Simulation summary

HSE06 ΔSCF on r2SCAN geometries gives an O atom (neighbours In at 2.00 Å (which has 4 O), In at 2.13 Å (6 O), In at 2.14 Å (6 O); 2.74 Å from the defect) at an O vacancy (charge +2; the missing O was bonded to 4 In; nearest metals In at 2.3 Å, In at 2.5 Å, In at 2.5 Å, In at 2.7 Å and In at 3.7 Å) in In2O3 (amorphous) (remark: not checked against measurements; a learned potential made the glass; without the cell's charged background, about 0.2 eV higher per unit of positive charge) an oxygen 1s core-level binding energy minus its mean value in the film without defects of 0.31 eV.
PBEsol ΔSCF on r2SCAN geometries gives F substituting for O neighboring B substituting for Be (F_O–B_Be) in wurtzite BeO in P63mc (charge 0, atom: O with 1 B at 1.45 Å and 2 Be at 1.59 to 1.60 Å, 1.5 Å from the defect) (remark: such values missed their lab check) a binding-energy shift of the O 1s photoemission peak from its position in the defect-free material of -0.54 eV.